- pristine molybdenum (110) substrate, surface Mo atom (bonded to 10 Mo, and to O and Cu of the adsorbate; 0.1 Å above the adsorbate-free surface's top heavy atom) beside the adsorbed product of the step Cu(acac)2 → Cu(acac)* + acac*, coverage 0.89 per nm²: r²SCAN ΔSCF on r²SCAN+rVV10 geometries (remark: its lab check passed, but had no case like this; the product may have lower forms) Mo 3d5/2 BE (vs. E_F, one-point calibration to experiment) 227.97 eV, Mo 3d5/2 binding energy shift relative to the substrate peak 0.08 eV, initial-state contribution to the Mo 3d5/2 core-level shift relative to the substrate peak 0.20 eV, final-state component of the Mo 3d5/2 CLS (referenced to the substrate line) -0.12 eV